Simulation summary

O dangling bond (backed by one Si) near the interface of SiO2 on Si0.75Ge0.25(110) strained to Si, 5.8 Å into the amorphous SiO2 from interface 1; hybrid DFT (HSE06) (remark: one site in one model; one charge is only metastable; this method missed its lab check); (0/-1) charge transition level above the VBM of Si₀.₇₅Ge₀.₂₅ -0.70 eV